Computed values

low-density amorphous InGaZnO4 (mass density 4.75 g/cm³) containing an H_i defect, S1 (168-atom structural model) | HISS + transition-state theory with r²SCAN prefactors (remark: a learned potential made the glass; the activation energy is too high, to judge by measurements) | activation energy of the defect's diffusivity (charge +1, 100 to 400 °C) 1.06 eV | log10 of the diffusivity's Arrhenius prefactor in cm²/s (charge +1, 100 to 400 °C) -2.1